Calculated properties

We ran ωB97X-D3(BJ) on gaseous SeCl(SMe)⁻ (doublet, anion of: chloro(methanethiolato)selenium) and found that its Hirshfeld atomic charge of Se is -0.19 e, its Hirshfeld atomic charge of Cl is -0.63 e, its Hirshfeld charge on the methanethiolato ligand is -0.18 e, its Hirshfeld spin population ρ_spin(Se) is 0.65, its Hirshfeld spin population ρ_spin(Cl) is 0.24 and its Hirshfeld spin population on the methanethiolato ligand is 0.12. When gaseous Se(iPr)2 (name: diisopropylselenium) is calculated with ωB97X-D3(BJ), the Hirshfeld atomic charge of Se is -0.02 e and the Hirshfeld charge on each isopropyl ligand is 0.01 e. When gaseous SeF3⁻ (singlet, anion of: selenium trifluoride) is calculated with ωB97X-D3(BJ), the Hirshfeld atomic charge of Se is 0.04 e, the minimum Hirshfeld charge on a single F atom is -0.40 e and the Hirshfeld charge of the most positive fluorine atom is -0.24 e. When gaseous SeH(OMe)⁺ (doublet, cation of: hydrido(methoxo)selenium) is calculated with ωB97X-D3(BJ), the Hirshfeld atomic charge of Se is 0.64 e, the q_Hirshfeld(terminal H on central Se) is 0.13 e, the total Hirshfeld charge of the OCH₃ ligand is 0.23 e, the Hirshfeld spin population ρ_spin(Se) is 0.67, the net Hirshfeld spin population at the lone H ligand of the central Se is 0.01 and the Hirshfeld spin population on the methoxo ligand is 0.32. When gaseous SeHF (name: fluorohydridoselenium) is calculated with ωB97X-D3(BJ), the Hirshfeld atomic charge of Se is 0.13 e, the Hirshfeld atomic charge of H is 0.05 e and the Hirshfeld atomic charge of F is -0.18 e. We ran ωB97X-D3(BJ) on gaseous Se(NH2)(NEtMe)⁺ (doublet, cation of: amido(ethylmethylamido)selenium) (remark: the ion is at best metastable) and found that its Hirshfeld atomic charge of Se is 0.43 e, its stockholder (Hirshfeld) charge on the amido ligand is 0.12 e, its net charge on the NEtMe moiety from Hirshfeld population analysis is 0.45 e, its Hirshfeld spin population ρ_spin(Se) is 0.36, its Hirshfeld-integrated spin density on the amide (NH2) ligand is 0.03 and its Hirshfeld fragment spin of the N-ethyl-N-methylamido moiety is 0.61. When gaseous SeO2F⁻ (singlet, anion of: fluorodioxoselenium) is calculated with ωB97X-D3(BJ), the Hirshfeld atomic charge of Se is 0.33 e, the Hirshfeld partial charge on each oxygen atom is -0.50 e and the Hirshfeld atomic charge of F is -0.32 e. When gaseous SeI4⁺ (doublet, rearranged, cation of: selenium tetraiodide) is calculated with ωB97X-D3(BJ), the Hirshfeld atomic charge of Se is 0.25 e, the minimum Hirshfeld charge on a single I atom is 0.14 e, the Hirshfeld charge of the most positive iodine atom is 0.21 e, the Hirshfeld spin population ρ_spin(Se) is 0.51, the minimum Hirshfeld atomic spin population ρ_s(I) is 0.01 and the maximum Hirshfeld spin population on a single I atom is 0.28. We ran ωB97X-D3(BJ) on gaseous Se(SMe)2⁻ (doublet, anion of: bis(methanethiolato)selenium) and found that its Hirshfeld atomic charge of Se is -0.25 e, its least positive Hirshfeld charge on one methanethiolato ligand is -0.38 e, its most positive Hirshfeld charge on one methanethiolato ligand is -0.37 e, its Hirshfeld spin population ρ_spin(Se) is 0.45, its lowest Hirshfeld spin population on one methanethiolato ligand is 0.27 and its highest Hirshfeld spin population on one methanethiolato ligand is 0.28. We ran ωB97X-D3(BJ) on gaseous SeCl2⁺ (doublet, cation of: selenium dichloride) and found that its Hirshfeld atomic charge of Se is 0.63 e, its Hirshfeld partial charge on each chlorine atom is 0.19 e, its Hirshfeld spin population ρ_spin(Se) is 0.66 and its per-atom Cl Hirshfeld spin population is 0.17. When gaseous Se(OH)⁻ (singlet, anion of: hydroxoselenium) is calculated with ωB97X-D3(BJ), the Hirshfeld atomic charge of Se is -0.71 e and the Hirshfeld charge on the OH ligand is -0.29 e. When gaseous Se(NHMe)2 (name: bis(methylamido)selenium) is calculated with ωB97X-D3(BJ), the Hirshfeld atomic charge of Se is 0.13 e and the Hirshfeld charge on each methylamido ligand is -0.06 e. When gaseous SeMe(NHMe) (name: methyl(methylamido)selenium) is calculated with ωB97X-D3(BJ), the Hirshfeld atomic charge of Se is 0.07 e, the methyl ligand charge (Hirshfeld) is -0.02 e and the Hirshfeld charge on the methylamido ligand is -0.06 e. When gaseous Se(NCO)2⁻ (doublet, anion of: bis(isocyanato)selenium) is calculated with ωB97X-D3(BJ), the Hirshfeld atomic charge of Se is 0.04 e, the Hirshfeld charge on each isocyanato ligand is -0.52 e, the Hirshfeld spin population ρ_spin(Se) is 0.73 and the Hirshfeld spin population on each isocyanato ligand is 0.14. When gaseous Se(SiMe3)F (name: fluoro(trimethylsilyl)selenium) is calculated with ωB97X-D3(BJ), the Hirshfeld atomic charge of Se is 0.03 e, the Hirshfeld charge on the trimethylsilyl ligand is 0.15 e and the Hirshfeld atomic charge of F is -0.19 e. We ran ωB97X-D3(BJ) on gaseous SeCl(NCO) (name: chloro(isocyanato)selenium) and found that its Hirshfeld atomic charge of Se is 0.24 e, its Hirshfeld atomic charge of Cl is -0.08 e and its Hirshfeld charge on the isocyanato ligand is -0.17 e.